Simulation summary

La2MgNi2 (space group P4/mbm), r2SCAN structure | r²SCAN with spin–orbit coupling + Boltzmann transport with a constant mean free path (remark: the same calculation in r2SCAN missed its lab check) | 295 K ordinary Hall coeff. (low field, B along a, − for electrons, + for holes) -1.09 ×10⁻¹⁰ m³/C | 295 K low-field ordinary Hall coefficient (B along c, electrons negative, holes positive) -1.15 ×10⁻¹⁰ m³/C | directionally averaged low-field Hall coefficient R_0 at T = 295 K -1.11 ×10⁻¹⁰ m³/C
bare W(110) surface, reaction SiHMe3 → SiMe3* + H* (dissociative adsorption), 1.13 nm² cell | rev-vdW-DF2//r²SCAN+rVV10 (remark: not checked against measurements) | ΔE_rxn from the separated reactants to the product -1.92 eV